Simulation summary

According to DFT-r2SCAN, SrLaRh2O6 (strontium lanthanum rhodium oxide) (space group Pmn21) has a resistivity times mean free path along worst axis of 44.6 ×10⁻¹⁶ Ω m² and a spin polarisation of current of -100 %.
At the DFT-r2SCAN level, intermetallic ScIrSn (space group P-62m) shows a resistivity times mean free path along worst axis of 23.4 ×10⁻¹⁶ Ω m².
According to DFT-r2SCAN, GaZr4N3 (space group P63/mmc) has a resistivity times mean free path along worst axis of 26.8 ×10⁻¹⁶ Ω m².
According to DFT-r2SCAN, intermetallic V12FeSn3 (space group Pmmm) has a resistivity times mean free path along worst axis of 21.6 ×10⁻¹⁶ Ω m² and a spin polarisation of current of -16 %.
According to DFT-r2SCAN, Sr2MgRh4As3 (strontium magnesium rhodium arsenide) (space group P-4m2) has a resistivity times mean free path along worst axis of 21.0 ×10⁻¹⁶ Ω m².
According to DFT-r2SCAN, Sc6Pd5Ge (scandium palladium germanide) (space group P2/m) has a resistivity times mean free path along worst axis of 16.3 ×10⁻¹⁶ Ω m².
At the DFT-r2SCAN level, intermetallic ScHfAu4 (space group P4/mmm) shows a resistivity times mean free path along worst axis of 157 ×10⁻¹⁶ Ω m².
According to DFT-r2SCAN, NiCu6Zn5 (space group Immm) has a resistivity times mean free path along worst axis of 10.6 ×10⁻¹⁶ Ω m².
According to DFT-r2SCAN, Pd6Ga2As (palladium gallium arsenide) (space group P-62m) has a resistivity times mean free path along worst axis of 16.9 ×10⁻¹⁶ Ω m².
At the DFT-r2SCAN level, intermetallic BaSr4Zn (space group P4/mmm) shows a resistivity times mean free path along worst axis of 78.4 ×10⁻¹⁶ Ω m² and a spin polarisation of current of -4 %.
According to DFT-r2SCAN, intermetallic Ag5Zn2Al (space group Pbam) has a resistivity times mean free path along worst axis of 11.6 ×10⁻¹⁶ Ω m².
According to DFT-r2SCAN, BaIn2Sn8 (space group C2/m) has a resistivity times mean free path along worst axis of 38.0 ×10⁻¹⁶ Ω m².
At the DFT-r2SCAN level, Ti8Sn2Te (space group C2/m) shows a resistivity times mean free path along worst axis of 83.1 ×10⁻¹⁶ Ω m².
According to DFT-r2SCAN, TiRhIr2 (space group P4/mmm) has a resistivity times mean free path along worst axis of 8.88 ×10⁻¹⁶ Ω m².
According to DFT-r2SCAN, La2CoNiC (lanthanum cobalt nickel carbide) (space group P4/mmm) has a resistivity times mean free path along worst axis of 27.7 ×10⁻¹⁶ Ω m².
According to DFT-r2SCAN, intermetallic TiNi14Cu (space group P4/mmm) has a resistivity times mean free path along worst axis of 12.9 ×10⁻¹⁶ Ω m² and a spin polarisation of current of 41 %.